N on As's site with added H near the interface of Al2O3 on As-terminated In0.5Ga0.5As(001) (3.8 Å into the In₀.₅Ga₀.₅As from its upper (001) interface with Al₂O₃, arsenic-terminated (interface 1)) was studied in TASK (remark: one site in one model; shallow levels aren't counted; includes a wider rearrangement of the stack), where its thermodynamically stable charge state for E_F at the In₀.₅Ga₀.₅As valence band maximum equals 1 e and its most stable defect charge when the Fermi energy is at the bottom of the In₀.₅Ga₀.₅As conduction band equals -1 e.